Simulation summary

At the PBEsol level, neutral Li in an interstitial position in monoclinic MgCd2SeTe2 (#5) (supercell of 24 atoms) shows a calculated maximum bandgap in the neighbourhood of the Fermi energy of 0.388 eV and a calculated HOMO-LUMO energy gap ΔE_HL of 0.000 eV.
At the r2SCAN level, Sb incorporated on the Ga sublattice in Heusler Co2MnGa (#225) (1-in-8 replacement) shows a unit cell dimension a of 5.715 Å, a mean distance between the dopant and its 8 nearest neighbours of 2.515 Å and a relative change in mean atomic volume of 1.985 %.